## cubic Si (Fd-3m, no. 227), substitutional Au on the Si site at the 90° Shockley partial dislocation, Burgers vector 1/6⟨112⟩, line along ⟨110⟩, glide plane (111), core structure: glide set, with the single-period reconstruction, one defect per 15.4 Å of line
HSE06 on r2SCAN geometries results
remark: not checked against measurements
lowest-formation-energy charge state in the dislocation core, E_F at midgap: 0.00 e
most stable charge state in the bulk with the Fermi level at mid-gap: 0.00 e
Fermi level above the bulk VBM at which the defect at the core changes between charge states +1 and 0: 0.28 eV
Fermi level above the bulk VBM at which the defect at the core changes between charge states 0 and -1: 0.59 eV
+1/0 charge-state transition energy in the bulk crystal, away from the dislocation, referenced to the bulk valence band edge: 0.26 eV
0/-1 charge-state transition energy in the bulk crystal, away from the dislocation, referenced to the bulk valence band edge: 0.67 eV

## β-Ga2O3, complex formed by N incorporated on the O sublattice and Li incorporated on the Ga sublattice, charge +1, spin 1, on the Ga site with 4 O at a mean 1.84 Å and the O site with 3 Ga at a mean 1.91 Å, about C1 symmetry, nucleus: Li with 3 O at 1.76 to 1.92 Å and 1 N at 2.36 Å, part of the defect, 2.36 Å from the atom with the most spin
DD-PBE0 on HSE06 geometries results
⁷Li isotropic hyperfine coupling constant: 1.35 MHz
axial component b of the ⁷Li hyperfine tensor (A∥ = A_iso + 2b): 2.02 MHz
⁷Li quadrupolar coupling constant C_Q: 0.42 MHz
Voronoi atomic spin population ρ: 0.009 electrons

## amorphous oxide with a metal composition of In:Ga:Zn = 1:4:1, O atom (bonded to 2 Ga and 1 Zn; 3.13 Å from the defect) at an O vacancy (charge 0; the missing O was bonded to 1 Ga and 2 Zn; nearest metals Zn at 1.5 Å, Ga at 1.7 Å, Zn at 1.9 Å, Ga at 3.2 Å and In at 3.6 Å)
LAK on r2SCAN geometries results
remark: such values missed their lab check; a learned potential made the glass; includes a lasting rearrangement of the glass
¹⁷O C_Q: 5.47 MHz

## bare Ru(0001), band of the skeletal bend at O bonded to Al, C and Ru (mixed with the rock of CH3 bonded to C; the higher in wavenumber of 2 such; one mode per cell) at the reacting site after the step AlMe2(OiPr) → AlMe(OiPr)* + Me*, 1.0 nm² cell
rev-vdW-DF2 results
remark: such values missed their lab check in r2SCAN+rVV10; the product may have lower forms
harmonic wavenumber: 526 1/cm